With r2SCAN, we obtain for an additional Co atom in organosilicate glass (SiCOH) containing one CH3 group for every three Si (defect charge 0, energetically preferred site of each cell, arithmetic mean over cells) (remark: this method missed its lab check; the glass is a bond-switching model) a distance from Co to its nearest atom of 1.74 Å.